{"formula": "ordered Mg0.4Cd0.2Zn0.4Se", "sg": "R3m", "case": "(0001) biaxial strain, ε = +0.5%", "xc": "DFT (r2SCAN)", "remark": "without LO-TO splitting", "highest phonon wavenumber at q = 0 (without LO–TO splitting) [cm^-1]": 321}
{"formula": "CaScAu2Ga2", "sg": "P-3m1", "case": "pressure: 2 GPa", "xc": "vdW-DF3-opt1", "electronic density of states near the Fermi level (within about 0.2 eV) [states/eV per atom]": 0.404}